DFT results

When TiN on BeTe(110) is calculated with r2SCAN with HSE06 band edges (remark: this method failed a lab check: a barrier's change between two contacts on one III–V crystal; this method failed a lab check: a barrier's change between two nitrides or other such compounds on Si or Ge), the n-type Schottky barrier is 2.06 eV and the p-type Schottky barrier is 0.35 eV. When P2_1/c La2SiO5(010) with a Pm-3m ErMg(111) overlayer is calculated with r2SCAN+rVV10 with HSE06 band edges (remark: this method failed a lab check: a barrier's change between two metals on one substrate; 4f levels left out), the n-type Schottky barrier is 1.47 eV and the p-type Schottky barrier is 4.77 eV. When AgMg(110) deposited on ZnTiO3(0001) (ilmenite type) is calculated with r2SCAN+rVV10 with HSE06 band edges, the n-type Schottky barrier is 0.84 eV. We ran r2SCAN with HSE06 band edges on a ZrC contact to diamond(111) (remark: this method failed its lab check) and found that its n-type Schottky barrier is 4.13 eV and its p-type Schottky barrier is 1.16 eV. We ran r2SCAN+rVV10 with HSE06 band edges on C2/c Bi2Ti4O11(100) with a P-3m1 Ta2C(10-10) overlayer (remark: this method failed a lab check: a barrier's change between two metals on one substrate) and found that its n-type Schottky barrier is 0.33 eV and its p-type Schottky barrier is 3.23 eV. When Ni(001) deposited on KCl(001) (rock salt type) is calculated with r2SCAN+rVV10 with HSE06 band edges, the n-type Schottky barrier is 2.59 eV. We ran r2SCAN+rVV10 with HSE06 band edges on C2/c VS4(11-1) with an I4/mmm ZrAl3(101) overlayer (remark: this method failed a lab check: a barrier's change between two metals on one substrate) and found that its n-type Schottky barrier is 0.82 eV and its p-type Schottky barrier is 0.74 eV. When Pm-3m Cu3Au(111) on C2/m CuNbO3(021) is calculated with r2SCAN+rVV10 with HSE06 band edges (remark: this method failed a lab check: a barrier's change between two metals on one substrate), the n-type Schottky barrier is 0.44 eV and the p-type Schottky barrier is 1.80 eV.